Calculated properties

Crystal & System & Functional & Remark & Result \\
\hline
gaseous OsO3F⁻ & singlet, anion of: fluorotrioxoosmium & ωB97X-D3(BJ) & - & Hirshfeld charge on the Os atom 0.51 e; least positive Hirshfeld charge on one O atom -0.39 e; most positive Hirshfeld charge on one O atom -0.37 e; Hirshfeld charge on the F atom -0.36 e \\
gaseous OsMe2 & name: dimethylosmium & ωB97X-D3(BJ) & - & Hirshfeld charge on the Os atom 0.16 e; Hirshfeld charge on each methyl ligand -0.08 e; Hirshfeld spin population on the Os atom 1.91; Hirshfeld spin population on each methyl ligand 0.05 \\
gaseous OsF4⁻ & quartet, anion of: osmium tetrafluoride & ωB97X-D3(BJ) & - & Hirshfeld charge on the Os atom 0.27 e; Hirshfeld charge on each F atom -0.32 e; Hirshfeld spin population on the Os atom 2.47; Hirshfeld spin population on each F atom 0.13 \\
gaseous OsOF⁺ & singlet, cation of: fluorooxoosmium & ωB97X-D3(BJ) & a ground state's spin is unsure & Hirshfeld charge on the Os atom 1.12 e; Hirshfeld charge on the O atom -0.03 e; Hirshfeld charge on the F atom -0.09 e \\
gaseous OsF6⁺ & doublet, cation of: osmium hexafluoride & ωB97X-D3(BJ) & - & Hirshfeld charge on the Os atom 1.11 e; least positive Hirshfeld charge on one F atom -0.03 e; most positive Hirshfeld charge on one F atom 0.01 e; Hirshfeld spin population on the Os atom 0.64; lowest Hirshfeld spin population on one F atom -0.02; highest Hirshfeld spin population on one F atom 0.10 \\